Relaxed structures from a DFT study of an extra B atom in amorphous Ti35Al15N50

They can include metastable forms, forms that only their symmetry keeps from distorting, and reference structures, such as a clean host or a free molecule. Many lattices were held, and may come from another functional. Learned potentials proposed many of the starting structures, and made any amorphous part.

A cell of the glass after its guest was taken out (18 Al, 60 N and 42 Ti atoms), relaxed in r2SCAN:
120
Lattice="10.9604 0.0214 -0.0928 0.0251 11.1713 -0.1283 -0.0965 -0.1298 11.0848" pbc="T T T"
Al 9.171 9.325 0.137
Ti 4.256 11.078 0.169
N 3.264 3.527 0.255
Ti 7.529 6.911 0.275
Ti 6.985 0.49 0.497
N 5.7 9.78 0.553
N 10.947 1.066 0.683
Ti 1.955 1.854 0.657
N 6.034 4.123 0.701
Al 10.526 5.019 0.661
N 10.948 9.094 0.895
Ti 4.586 7.88 0.951
N 9.028 6.121 1.246
N 2.62 0.1 1.341
Al 9.803 2.402 1.432
N 0.727 6.526 1.353
Ti 2.001 9.486 1.396
N 8.497 10.61 1.383
N 5.248 1.253 1.476
N 7.938 2.064 1.471
N 3.923 5.935 1.505
Ti 7.062 9.193 1.755
Ti 10.521 10.922 1.846
N 6.312 7.384 2.088
Ti 3.225 4.058 2.179
Ti 10.057 7.556 2.201
Ti 6.285 2.877 2.314
N 10.411 3.928 2.277
Ti 2.313 6.702 2.367
N 3.458 8.515 2.502
N 1.949 2.493 2.552
Ti 5.746 5.587 2.662
Al 9.05 5.072 2.824
Ti 8.053 0.721 3.12
Al 2.308 0.754 3.129
Al 5.277 0.422 3.214
N 7.351 4.45 3.171
N 9.889 1.135 3.295
N 1.142 10.42 3.268
N 4.63 3.807 3.413
N 6.272 10.005 3.415
Al 0.846 3.637 3.512
N 2.063 5.138 3.642
N 9.295 8.854 3.655
N 10.081 6.288 3.843
Ti 5.088 8.273 3.818
N 6.485 1.725 4.052
Ti 2.291 8.964 4.071
N 3.786 0.807 4.237
N 5.021 6.322 4.411
Al 7.73 9.406 4.492
Al 10.738 9.801 4.478
Ti 0.917 6.498 4.845
Al 3.522 5.288 4.872
Ti 4.743 2.675 4.968
Ti 7.403 3.602 4.958
Al 10.225 1.573 5.064
N 0.459 3.016 5.23
N 0.856 8.398 5.232
N 8.238 10.975 5.226
N 3.861 9.196 5.332
Ti 9.078 7.108 5.37
N 6.959 8.094 5.547
N 8.166 5.358 5.624
Al 3.781 11.091 5.733
Ti 6.422 6.237 5.827
N 10.823 -0.022 5.937
Ti 6.832 1.015 5.914
N 8.779 2.471 5.859
N 3.52 3.81 6.192
Ti 9.817 4.355 6.163
N 2.641 6.412 6.16
N 10.714 6.196 6.434
Ti 1.86 2.713 6.503
N 6.23 2.904 6.503
Al 3.115 8.116 6.649
N 5.389 -0.018 6.719
N 9.446 8.762 6.807
Ti 9.216 10.749 6.83
N 2.481 0.843 6.948
Ti 5.8 9.214 6.864
Ti 0.235 7.955 7.204
Al 1.155 10.78 7.263
Al 2.62 5.107 7.393
N 6.085 5.611 7.625
N 1.852 9.062 7.668
Ti 8.088 2.55 7.782
Ti 5.068 3.725 7.815
N 1.164 3.99 7.817
N 4.454 8.181 8.043
N 9.188 4.255 8.07
N 7.041 9.758 8.259
Ti 10.683 5.585 8.439
N 9.531 1.36 8.612
Ti 5.553 0.494 8.713
Al 7.633 5.288 8.742
Al 4.89 6.521 8.68
Ti 8.852 8.436 8.7
N 4.285 2.223 8.837
Ti 2.825 0.984 8.978
N 3.62 5.153 8.962
N 10.634 7.44 8.993
Al 2.999 9.002 9.127
Ti 8.064 0.043 9.272
Ti 10.436 3.084 9.295
N 4.01 10.553 9.331
N 9.597 9.999 9.578
Ti 10.809 0.446 9.77
N 1.261 2.021 9.793
Ti 2.085 3.894 9.758
Ti 5.907 8.974 9.785
N 6.789 1.677 9.852
N 0.544 4.918 10.238
N 5.482 6.923 10.397
Ti 4.829 2.318 10.815
Ti 0.64 7.515 10.814
N 2.421 8.28 10.764
Ti 7.528 3.147 10.896
N 9.474 3.393 10.89
Ti 4.547 5.075 10.938

A cell of the glass with one added B atom (18 Al, 1 B, 60 N and 42 Ti atoms), relaxed in r2SCAN:
121
Lattice="10.9604 0.0214 -0.0928 0.0251 11.1713 -0.1283 -0.0965 -0.1298 11.0848" pbc="T T T"
Al 9.101 9.463 0.011
Ti 4.216 11.098 0.133
Ti 6.958 0.558 0.307
N 3.176 3.542 0.32
Ti 7.455 6.924 0.344
N 5.715 9.847 0.467
Al 10.533 5.116 0.635
Ti 1.905 1.812 0.686
N 6.021 4.22 0.668
N 10.914 9.351 0.696
N 10.879 1.169 0.784
Ti 4.521 7.944 0.876
N 9.084 6.235 1.184
N 0.836 6.697 1.173
N 8.418 10.731 1.204
Ti 1.917 9.47 1.337
N 2.659 0.088 1.425
N 5.28 1.252 1.41
N 7.894 2.123 1.373
Al 9.749 2.546 1.408
N 3.839 5.968 1.449
Ti 7.071 9.241 1.691
Ti 10.447 10.94 1.918
Ti 10.105 7.711 2.026
N 6.263 7.434 2.067
Ti 3.129 4.044 2.207
Ti 6.25 2.947 2.255
N 10.37 4.049 2.318
Ti 2.296 6.729 2.385
N 3.434 8.519 2.449
N 1.896 2.49 2.604
Ti 5.651 5.606 2.645
Al 8.994 5.232 2.803
Ti 7.987 0.806 2.907
Al 5.268 0.474 3.212
Al 2.319 0.773 3.163
N 7.312 4.519 3.17
N 4.607 3.795 3.333
N 1.11 10.508 3.299
N 9.712 1.182 3.388
N 9.322 9.319 3.371
N 6.347 10.101 3.39
Al 0.761 3.582 3.567
N 1.963 5.136 3.663
Ti 5.072 8.284 3.714
N 9.861 6.604 3.782
Ti 2.277 8.995 4.007
N 6.503 1.745 4.054
N 3.804 0.864 4.262
N 4.868 6.383 4.374
Al 7.786 9.409 4.427
Al 10.78 9.795 4.405
Ti 0.744 6.54 4.693
Ti 7.316 3.586 4.92
Al 3.361 5.411 4.946
Ti 4.749 2.75 4.955
Al 10.057 1.473 5.19
N 0.873 8.423 5.198
N 3.821 9.239 5.219
N 0.351 2.884 5.276
N 7.061 7.951 5.372
Ti 9.009 6.94 5.541
N 8.13 5.227 5.683
Ti 6.324 6.143 5.735
Al 3.775 11.082 5.72
Ti 6.946 0.944 5.923
N 10.517 10.941 5.913
N 8.606 2.329 6.002
N 8.03 10.473 5.978
N 3.457 3.92 6.186
Ti 9.769 4.19 6.195
N 2.504 6.553 6.216
N 10.707 6.012 6.334
B 9.37 10.057 6.325
Ti 1.837 2.709 6.504
Al 3.225 8.2 6.611
N 5.404 -0.063 6.711
N 6.055 2.625 6.779
N 9.659 8.676 6.753
Ti 6.21 9.305 6.782
N 2.362 0.77 6.902
Ti 0.504 7.733 7.1
Al 1.012 10.726 7.215
Al 2.357 5.26 7.467
N 5.985 5.611 7.59
Ti 4.946 3.816 7.741
N 1.885 9.114 7.736
N 1.086 3.906 7.808
Ti 7.994 2.558 7.945
N 4.574 8.265 7.941
N 9.151 4.211 8.087
N 7.297 9.191 8.292
Ti 5.384 0.992 8.429
Ti 10.607 5.611 8.378
Al 7.656 5.4 8.617
Al 4.832 6.593 8.642
Ti 9.074 8.272 8.584
N 9.391 1.472 8.81
Ti 8.109 11.033 8.76
N 3.931 2.416 8.852
Ti 2.63 0.878 8.992
Al 3.28 9.159 9.007
N 3.358 5.445 9.064
N 4.149 10.761 9.235
Ti 10.442 3.178 9.334
N 0 7.39 9.25
N 9.714 9.979 9.418
Ti 2.284 3.603 9.624
N 6.765 1.688 9.741
N 1.161 1.969 9.834
Ti 6.065 8.905 9.789
Ti 0.64 9.119 9.848
Ti 10.706 0.572 9.885
N 0.585 4.817 10.193
N 5.504 6.929 10.347
Ti 1.508 6.534 10.398
N 2.529 8.491 10.603
Ti 4.737 2.397 10.801
Ti 7.483 3.239 10.822
N 9.415 3.539 10.918
Ti 4.492 5.129 10.912

A cell of the glass after its guest was taken out (18 Al, 60 N and 42 Ti atoms), relaxed in r2SCAN:
120
Lattice="10.9604 0.0214 -0.0928 0.0251 11.1713 -0.1283 -0.0965 -0.1298 11.0848" pbc="T T T"
Al 9.199 9.445 0.035
Ti 4.235 11.102 0.122
Ti 6.932 0.692 0.313
N 3.142 3.539 0.337
Ti 7.451 6.911 0.338
N 5.825 9.895 0.272
Al 10.511 5.079 0.636
Ti 1.883 1.778 0.72
N 5.977 4.259 0.718
N 10.88 1.122 0.821
Ti 4.473 7.928 0.84
N 10.909 9.318 0.813
N 8.392 10.742 1.113
N 9.081 6.231 1.179
N 0.822 6.676 1.183
Ti 1.915 9.495 1.309
N 5.306 1.241 1.441
N 7.867 2.162 1.381
N 3.798 5.976 1.444
N 2.695 0.093 1.47
Al 9.749 2.501 1.476
Ti 7.033 9.276 1.623
N 6.239 7.459 2.04
Ti 10.444 10.896 2.023
Ti 10.141 7.711 2.057
Ti 3.112 4.06 2.217
Ti 6.228 2.983 2.303
N 10.354 4.057 2.32
Ti 2.275 6.745 2.398
N 3.383 8.541 2.444
N 1.882 2.498 2.616
Ti 5.635 5.632 2.626
Al 8.988 5.251 2.812
Ti 7.946 0.806 2.879
Al 5.24 0.49 3.237
Al 2.305 0.784 3.204
N 7.303 4.55 3.185
N 9.666 1.262 3.342
N 6.312 10.101 3.332
N 4.578 3.823 3.362
N 9.331 9.398 3.383
N 1.07 10.546 3.369
Al 0.749 3.612 3.567
N 1.948 5.156 3.674
Ti 5.031 8.31 3.684
N 9.846 6.624 3.806
Ti 2.194 9.011 4.025
N 6.479 1.761 4.058
N 3.791 0.891 4.306
N 4.851 6.414 4.366
Al 7.775 9.41 4.4
Al 10.666 9.857 4.602
Ti 0.731 6.55 4.719
Ti 7.31 3.611 4.921
Al 3.362 5.41 4.943
Ti 4.736 2.765 4.974
Al 10.058 1.511 5.164
N 0.805 8.444 5.244
N 3.754 9.259 5.206
N 0.33 2.941 5.271
N 7.06 7.948 5.363
Ti 9.01 6.944 5.589
N 8.112 5.238 5.714
Ti 6.309 6.165 5.728
Al 3.777 11.084 5.754
Ti 6.907 0.976 5.911
N 7.859 10.483 5.893
N 8.583 2.36 5.973
N 10.554 11.111 5.961
N 3.43 3.919 6.2
Ti 9.738 4.18 6.218
N 2.512 6.558 6.221
N 10.71 5.98 6.363
Ti 1.806 2.706 6.501
Al 3.244 8.201 6.619
N 5.38 -0.056 6.776
N 6.019 2.601 6.839
Ti 6.387 9.43 6.8
N 9.579 8.476 6.913
N 2.382 0.789 6.95
Ti 0.46 7.719 7.129
Al 1.018 10.746 7.182
Al 2.333 5.243 7.452
Ti 9.066 10.652 7.525
N 5.97 5.584 7.581
Ti 4.915 3.813 7.753
N 1.069 3.875 7.824
N 1.895 9.117 7.766
N 4.608 8.253 7.95
Ti 8.048 2.444 7.965
N 9.132 4.158 8.112
Ti 10.628 5.545 8.411
N 7.366 9.442 8.401
Ti 5.408 1.037 8.479
N 9.476 1.327 8.629
Al 7.64 5.363 8.628
Al 4.799 6.556 8.612
Ti 9.078 8.152 8.692
N 3.934 2.424 8.895
Ti 2.649 0.895 8.989
Al 3.346 9.169 9.004
N 3.336 5.414 9.052
N 4.142 10.799 9.223
Ti 10.454 3.119 9.341
N 0.029 7.34 9.276
N 9.798 9.886 9.441
Ti 2.258 3.599 9.649
Ti 6.098 8.752 9.71
Ti 0.745 9.124 9.666
N 6.71 1.807 9.802
Ti 10.679 0.51 9.938
N 1.158 1.92 9.861
N 0.586 4.775 10.216
N 5.472 6.884 10.326
Ti 1.5 6.522 10.432
N 2.549 8.503 10.592
Ti 4.716 2.425 10.856
Ti 7.466 3.307 10.862
N 9.426 3.461 10.916
Ti 4.479 5.16 10.904

A cell of the glass after its guest was taken out (18 Al, 60 N and 42 Ti atoms), relaxed in r2SCAN:
120
Lattice="10.9604 0.0214 -0.0928 0.0251 11.1713 -0.1283 -0.0965 -0.1298 11.0848" pbc="T T T"
Al 9.135 9.269 0.036
Ti 4.161 11.104 0.18
N 3.229 3.573 0.279
Ti 7.482 6.962 0.299
Ti 6.756 0.621 0.535
Al 10.504 5.048 0.646
N 5.683 9.882 0.567
Ti 1.761 1.771 0.654
N 5.993 4.25 0.716
N 10.917 9.334 0.686
N 10.889 1.256 0.798
Ti 4.57 7.976 0.916
N 8.446 10.769 0.96
N 9.072 6.199 1.163
N 0.822 6.708 1.175
N 2.518 0.072 1.342
Ti 1.871 9.411 1.32
N 5.111 1.343 1.515
N 7.846 2.16 1.501
N 3.855 5.998 1.473
Al 9.73 2.514 1.563
Ti 7.117 9.279 1.722
Ti 10.467 10.997 1.791
Ti 10.134 7.687 2.036
N 6.292 7.473 2.075
Ti 3.162 4.068 2.197
Ti 6.215 2.968 2.344
N 10.359 4.077 2.353
Ti 2.301 6.748 2.396
N 1.927 2.522 2.548
N 3.402 8.546 2.469
Ti 5.681 5.653 2.646
Al 8.982 5.264 2.824
Ti 8.012 0.771 2.945
Al 2.289 0.776 3.126
N 7.301 4.569 3.215
Al 5.245 0.48 3.251
N 9.755 1.254 3.314
N 9.233 9.423 3.312
N 1.074 10.505 3.274
N 4.588 3.868 3.418
N 6.297 10.088 3.412
Al 0.799 3.616 3.54
N 1.985 5.153 3.649
Ti 5.046 8.346 3.749
N 9.851 6.641 3.79
Ti 2.191 9.007 4.027
N 6.493 1.74 4.057
N 3.755 0.884 4.271
N 4.914 6.426 4.393
Al 10.669 9.882 4.445
Al 7.767 9.409 4.453
Ti 0.759 6.547 4.702
Al 3.42 5.401 4.901
Ti 4.722 2.745 4.97
Ti 7.368 3.584 4.966
Al 10.149 1.5 5.129
N 0.407 2.941 5.248
N 0.756 8.441 5.205
N 3.767 9.283 5.211
N 7.079 7.962 5.431
Ti 9.054 6.928 5.598
N 8.159 5.212 5.735
Ti 6.375 6.201 5.753
Al 3.741 -0.058 5.875
Ti 6.913 0.998 5.883
N 8.674 2.339 5.917
N 7.879 10.514 5.903
N 10.642 11.08 5.871
N 3.524 3.934 6.2
Ti 9.819 4.171 6.211
N 2.552 6.562 6.182
N 10.768 5.973 6.354
Ti 1.88 2.731 6.479
N 6.182 2.84 6.566
Al 3.288 8.197 6.611
N 5.363 0.057 6.766
N 9.533 8.442 6.928
Ti 6.317 9.514 6.86
N 2.395 0.81 6.975
Ti 0.484 7.711 7.12
Al 1.073 10.708 7.152
Ti 9.239 10.422 7.345
Al 2.514 5.241 7.42
N 6.044 5.607 7.602
Ti 5.052 3.789 7.743
N 1.925 9.093 7.72
N 1.208 3.93 7.779
Ti 8.057 2.502 7.859
N 4.645 8.278 7.94
N 9.282 4.063 8.144
Ti 10.749 5.435 8.41
N 7.163 10.107 8.461
N 9.39 1.289 8.6
Al 7.722 5.29 8.614
Al 4.926 6.615 8.649
Ti 5.628 0.612 8.723
Ti 9.13 7.939 8.732
N 4.192 2.349 8.853
Ti 2.85 1.007 8.963
N 3.455 5.421 9.047
Al 3.268 9.086 9.013
N 0.042 7.327 9.247
N 4.179 10.637 9.321
N 9.596 9.749 9.391
Ti 10.409 2.806 9.452
Ti 8.312 0.177 9.739
N 1.346 1.968 9.747
Ti 2.172 3.776 9.719
Ti 0.544 9.22 9.729
Ti 5.952 9.089 9.794
N 6.755 1.759 9.917
N 0.601 4.723 10.28
Ti 1.495 6.652 10.445
N 5.498 7.004 10.376
N 2.475 8.496 10.603
Ti 4.761 2.423 10.86
Ti 7.48 3.236 10.941
N 9.423 3.408 10.949
Ti 4.518 5.203 10.924

A cell of the glass after its guest was taken out (18 Al, 60 N and 42 Ti atoms), relaxed in r2SCAN:
120
Lattice="10.9604 0.0214 -0.0928 0.0251 11.1713 -0.1283 -0.0965 -0.1298 11.0848" pbc="T T T"
Al 9.039 9.37 0.005
Ti 4.216 11.05 0.213
N 3.276 3.567 0.264
Ti 7.585 6.952 0.251
Ti 6.959 0.473 0.532
Al 10.344 4.832 0.54
N 10.881 9.277 0.506
Ti 1.828 1.785 0.647
N 5.726 9.805 0.643
N 6.037 4.088 0.692
N 0.003 1.134 0.817
Ti 4.744 7.867 1.073
N 9.161 6.152 1.181
N 2.538 0.034 1.286
Ti 1.898 9.323 1.356
N 8.506 10.638 1.36
N 5.2 1.259 1.495
N 7.909 2.066 1.484
Al 9.773 2.374 1.48
N 3.989 5.946 1.532
Ti 10.547 10.95 1.717
N 0.978 7.306 1.795
Ti 7.141 9.201 1.835
N 6.412 7.372 2.149
N 10.411 3.947 2.232
Ti 3.219 4.051 2.197
Ti 10.023 7.644 2.209
Ti 6.274 2.854 2.285
N 1.965 2.482 2.546
N 3.531 8.599 2.544
Ti 2.568 6.789 2.588
Ti 5.76 5.584 2.709
Al 9.075 5.122 2.8
Al 2.286 0.708 3.072
Ti 8.07 0.695 3.113
N 7.378 4.471 3.131
Al 5.269 0.412 3.23
N 1.087 10.374 3.183
N 9.87 1.163 3.252
N 4.644 3.797 3.437
Al 0.844 3.631 3.499
N 6.331 10.056 3.48
N 9.26 8.922 3.615
N 2.06 5.124 3.669
N 10.054 6.348 3.827
Ti 5.159 8.311 3.898
N 6.47 1.724 4.046
Ti 2.395 9.08 4.12
N 3.742 0.755 4.231
N 4.976 6.323 4.438
Al 10.746 9.834 4.42
Al 7.769 9.46 4.598
Ti 0.9 6.527 4.845
Ti 7.37 3.635 4.911
Al 3.486 5.284 4.936
Al 10.188 1.586 5.029
Ti 4.695 2.665 4.98
N 0.428 3.042 5.233
N 0.888 8.442 5.21
N 8.313 11.018 5.33
Ti 9.026 7.113 5.383
N 3.88 9.224 5.445
N 8.13 5.362 5.629
N 6.902 8.119 5.555
N 10.881 0.024 5.849
N 8.746 2.543 5.763
Al 3.738 -0.041 5.906
Ti 6.861 0.989 5.88
Ti 6.392 6.25 5.863
N 3.486 3.806 6.227
Ti 9.812 4.387 6.16
N 2.592 6.405 6.207
N 6.184 2.934 6.448
N 10.695 6.206 6.436
Ti 1.784 2.747 6.555
N 5.39 0.03 6.711
Al 3.065 8.099 6.679
N 9.341 8.716 6.712
Ti 5.734 9.232 6.853
N 2.465 0.873 7.01
Ti 9.42 10.772 6.984
Ti 0.172 8 7.142
Al 1.153 10.778 7.173
Al 2.603 5.111 7.446
Ti 8.032 2.614 7.639
N 6.087 5.599 7.655
N 1.84 9.097 7.745
Ti 5.06 3.732 7.836
N 1.113 4.062 7.895
N 4.455 8.143 8.026
N 9.239 4.194 8.089
N 6.971 9.768 8.293
N 9.395 1.349 8.352
Ti 10.654 5.628 8.465
Ti 8.66 8.385 8.55
Ti 5.53 0.496 8.707
Al 7.682 5.287 8.723
Al 4.915 6.519 8.718
N 4.312 2.215 8.841
Ti 2.821 1.062 9.021
N 3.621 5.17 9.004
N 10.713 7.591 8.997
Al 3.138 9.02 9.088
Ti 10.406 2.745 9.184
Ti 8.039 0.093 9.265
N 9.484 9.961 9.33
N 4.075 10.564 9.355
Ti 0.42 9.472 9.545
N 1.349 2.176 9.78
N 6.722 1.64 9.903
Ti 2.03 4.044 9.862
Ti 5.935 8.986 9.889
N 5.511 6.949 10.431
N 0.611 5.221 10.505
N 2.183 8.447 10.544
Ti 7.503 3.109 10.846
N 9.472 3.247 10.786
Ti 0.663 7.223 10.848
Ti 4.808 2.317 10.852
Ti 4.579 5.081 10.968

A cell of the glass with one added B atom (18 Al, 1 B, 60 N and 42 Ti atoms), relaxed in r2SCAN:
121
Lattice="10.9604 0.0214 -0.0928 0.0251 11.1713 -0.1283 -0.0965 -0.1298 11.0848" pbc="T T T"
Al 9.129 9.796 -0.095
Ti 4.273 11.087 0.163
N 3.319 3.581 0.258
Ti 7.361 6.653 0.318
N 0.035 9.538 0.389
Ti 7.049 0.498 0.499
Al 10.352 4.882 0.522
N 5.696 9.779 0.547
Ti 2.079 1.919 0.69
N 6.101 4.168 0.666
N 0.076 1.315 0.825
Ti 4.585 7.9 0.955
N 2.596 0.097 1.297
N 9.161 6.18 1.258
Ti 1.976 9.412 1.318
N 5.249 1.267 1.463
N 7.938 2.09 1.479
N 3.93 5.962 1.514
N 8.57 10.601 1.519
Al 9.774 2.432 1.601
N 0.913 7.447 1.743
Ti 7.103 9.131 1.667
Ti 10.629 11.041 1.73
N 6.373 7.354 2.084
Ti 6.294 2.878 2.248
N 10.469 3.997 2.224
Ti 3.237 4.11 2.197
Ti 10.096 7.447 2.431
Ti 2.482 6.822 2.545
N 3.505 8.595 2.524
N 2.011 2.527 2.59
Ti 5.741 5.581 2.682
Al 9.073 5.06 2.824
Al 2.31 0.743 3.089
Ti 8.083 0.716 3.147
N 7.376 4.448 3.114
N 1.086 10.386 3.148
Al 5.28 0.43 3.201
N 9.901 1.257 3.217
N 6.288 10.016 3.326
N 4.66 3.825 3.41
Al 0.875 3.683 3.52
N 2.088 5.169 3.674
N 9.266 8.75 3.686
Ti 5.151 8.3 3.789
N 10.127 6.194 3.912
N 6.457 1.75 4.028
Ti 2.397 9.098 4.099
N 3.768 0.778 4.225
N 4.996 6.351 4.409
Al 7.695 9.444 4.449
Al 10.755 9.783 4.383
Ti 7.372 3.659 4.911
Al 3.529 5.314 4.916
Ti 0.978 6.539 4.935
Al 10.215 1.605 5.012
Ti 4.721 2.7 4.951
N 8.238 11.052 5.065
N 0.449 3.072 5.241
N 0.928 8.458 5.254
Ti 9.021 7.16 5.361
N 3.857 9.265 5.417
N 6.867 8.172 5.51
N 8.09 5.429 5.57
N 10.806 -0.02 5.749
N 8.772 2.564 5.745
Ti 6.381 6.304 5.839
Al 3.738 -0.005 5.9
Ti 6.852 1.04 5.883
Ti 9.812 4.461 6.07
N 3.527 3.84 6.207
N 2.652 6.449 6.196
N 6.243 2.953 6.47
N 10.73 6.208 6.473
Ti 1.799 2.824 6.564
N 5.398 0.051 6.705
Al 2.996 8.185 6.667
N 9.318 8.671 6.721
Ti 9.2 10.643 6.751
Ti 5.731 9.244 6.856
N 2.416 0.908 6.978
Al 1.063 10.841 7.095
Ti 0.122 8 7.179
Al 2.674 5.153 7.427
N 6.036 5.633 7.62
Ti 8.22 2.616 7.671
Ti 5.105 3.741 7.817
N 1.744 9.179 7.794
N 1.197 4.151 7.889
N 9.152 4.357 7.938
N 4.399 8.191 8.004
N 9.573 1.286 8.229
N 7.067 9.793 8.21
Ti 10.623 5.585 8.463
B 10.439 0.196 8.582
Al 7.653 5.33 8.647
Ti 5.573 0.466 8.716
Al 4.866 6.559 8.69
Ti 8.696 8.28 8.664
N 4.358 2.198 8.807
Ti 2.849 1.096 8.973
N 3.627 5.17 9.006
N 10.635 7.639 9.051
Al 3.103 9.04 9.102
Ti 8.144 0.072 9.202
N 3.931 10.659 9.309
Ti 0.172 9.642 9.5
N 6.822 1.611 9.8
Ti 1.98 4.109 9.825
N 1.422 2.219 9.863
Ti 6.231 8.933 9.914
Ti 10.54 1.844 10.028
N 5.478 6.883 10.399
N 0.63 5.304 10.507
N 2.498 8.239 10.654
Ti 4.88 2.332 10.799
Ti 7.56 3.097 10.814
N 9.473 3.295 10.784
Ti 0.784 7.318 10.784
N 7.919 8.202 10.804
Ti 4.541 5.071 10.946

A cell of the glass after its guest was taken out (18 Al, 60 N and 42 Ti atoms), relaxed in r2SCAN:
120
Lattice="10.9604 0.0214 -0.0928 0.0251 11.1713 -0.1283 -0.0965 -0.1298 11.0848" pbc="T T T"
Al 9.12 9.832 -0.113
N 3.269 3.584 0.241
Ti 4.252 11.083 0.18
Ti 7.383 6.679 0.305
N 0.016 9.475 0.399
Al 10.329 4.836 0.455
Ti 6.994 0.481 0.552
N 5.697 9.79 0.592
N 0.042 1.223 0.74
Ti 2.007 1.896 0.652
N 6.077 4.151 0.671
Ti 4.606 7.895 0.978
N 9.174 6.163 1.223
N 2.561 0.078 1.279
Ti 1.974 9.382 1.331
N 5.218 1.27 1.486
N 7.939 2.076 1.495
Al 9.796 2.386 1.535
N 3.942 5.947 1.527
N 8.568 10.602 1.52
N 0.928 7.424 1.736
Ti 7.113 9.146 1.715
Ti 10.637 11.006 1.721
N 6.395 7.351 2.095
N 10.468 3.965 2.165
Ti 3.241 4.082 2.188
Ti 6.272 2.869 2.262
Ti 10.103 7.445 2.414
Ti 2.492 6.812 2.546
N 3.52 8.588 2.543
N 1.993 2.51 2.562
Ti 5.748 5.58 2.679
Al 9.087 5.042 2.786
Al 2.315 0.736 3.075
Ti 8.114 0.727 3.131
N 7.383 4.448 3.101
Al 5.3 0.418 3.219
N 9.939 1.245 3.212
N 1.096 10.383 3.169
N 4.652 3.821 3.443
N 6.332 10.025 3.381
Al 0.865 3.681 3.488
N 2.09 5.157 3.658
N 9.287 8.762 3.692
Ti 5.175 8.297 3.824
N 10.139 6.179 3.886
N 6.476 1.741 4.039
Ti 2.41 9.102 4.11
N 3.771 0.762 4.217
N 5.016 6.34 4.417
Al 10.765 9.818 4.421
Al 7.748 9.473 4.53
Ti 7.372 3.672 4.902
Al 3.546 5.282 4.891
Ti 0.996 6.548 4.941
Al 10.225 1.632 5.007
Ti 4.718 2.677 4.967
N 0.457 3.097 5.224
N 8.324 11.07 5.157
Ti 9.04 7.175 5.348
N 0.936 8.474 5.26
N 3.878 9.257 5.432
N 6.851 8.182 5.524
N 8.091 5.45 5.551
N 8.783 2.603 5.74
N 10.885 0.04 5.811
Al 3.752 -0.01 5.897
Ti 6.889 1.036 5.869
Ti 6.391 6.312 5.86
Ti 9.822 4.494 6.053
N 3.523 3.833 6.211
N 2.665 6.44 6.163
N 6.228 2.962 6.446
N 10.709 6.269 6.466
Ti 1.798 2.824 6.562
N 5.419 0.059 6.694
Al 3.011 8.168 6.675
N 9.282 8.723 6.661
Ti 5.722 9.244 6.864
Ti 9.393 10.75 6.862
N 2.462 0.922 6.972
Ti 0.106 8.096 7.173
Al 1.124 10.848 7.199
Al 2.678 5.161 7.413
N 6.045 5.625 7.636
Ti 8.2 2.675 7.661
Ti 5.084 3.741 7.811
N 1.795 9.147 7.801
N 1.182 4.187 7.86
N 9.151 4.407 7.918
N 4.421 8.177 8.01
N 9.355 1.247 8.266
N 7.021 9.796 8.255
Ti 10.624 5.624 8.441
Ti 8.713 8.36 8.611
Ti 5.531 0.488 8.703
Al 7.64 5.308 8.678
Al 4.874 6.549 8.703
N 4.341 2.223 8.823
Ti 2.83 1.079 8.969
N 3.615 5.173 9.003
N 10.631 7.665 9.024
Al 3.119 9.025 9.116
Ti 8.052 0.109 9.236
N 3.97 10.636 9.324
Ti 0.159 9.668 9.51
N 1.381 2.187 9.8
Ti 1.942 4.085 9.79
N 6.75 1.598 9.88
Ti 10.478 1.722 9.86
Ti 6.212 8.946 9.941
N 5.482 6.873 10.414
N 0.599 5.304 10.462
N 9.493 3.199 10.707
N 2.506 8.239 10.672
Ti 4.848 2.339 10.816
Ti 0.774 7.335 10.771
N 7.913 8.228 10.799
Ti 7.549 3.06 10.852
Ti 4.518 5.063 10.947
